According to r2SCAN, Cs2RbKCl3F (Pm) has an avg. distance from F to its 6 NNs of 3.140 Å and an avg. distance from Cl to its 6 NNs of 3.333 Å.